Calculated properties

DFT (PBEsol) run on K3Mg2F7 (I4/mmm) finished: effective mass of electrons = 0.56 m0
r2SCAN+D3(BJ) run on Hf2SnS4Se2 (#156), under 0.5 GPa pressure finished: effective mass of electrons = 0.48 m0
hybrid DFT (HSE06) run on zinc(II) sulfide (#156) finished: effective mass of electrons = 0.20 m0 [experiment: ZnS (hexagonal (C6v)): electron mass 0.28 m_e (single crystal)]
DFT (LDA) run on thallium astatide (#225) finished: effective mass of electrons = 0.24 m0
DFT (LDA) run on HfSn2S5Se (#8), under 0.5 GPa pressure finished: effective mass of electrons = 0.94 m0
optPBE-vdW run on CHI3 (#173), under 3 GPa pressure finished: effective mass of electrons = 0.63 m0
rev-vdW-DF2 run on platinum tin sulfide PtSn4S10 (#164) finished: effective mass of electrons = 0.49 m0
AK13 run on indium gallium aluminum arsenide InGa2Al3As6 (#156) finished: effective mass of electrons = 0.21 m0
DFT (r2SCAN) run on C8H10N2 (#14), under 2 GPa pressure (remark: doubtful) finished: effective mass of electrons = 1.57 m0
rev-vdW-DF2 run on ordered Sb2S1.5SeTe0.5 (#156) finished: effective mass of electrons = 0.20 m0
SCAN run on ordered Ga0.8Al0.2As (#82), (001) biaxial strain, ε = +0.5% finished: effective mass of electrons = 0.06 m0
GLLB-SC run on PbH3Br (#36) finished: effective mass of electrons = 0.47 m0
DFT (PBEsol) run on BaSrSbI (#160) finished: effective mass of electrons = 0.37 m0
r2SCAN+D3(BJ) run on beryllium selenide (#164) finished: effective mass of electrons = 0.48 m0
DFT (LDA) run on C4H6 (#12), (001)-plane biaxial strain: -2.25%, cell clamped out of plane finished: effective mass of electrons = 0.85 m0
DFT (PBEsol) run on K3Na2AuO2Te (#115), (001) biaxial strain, ε = +2% finished: effective mass of electrons = 1.10 m0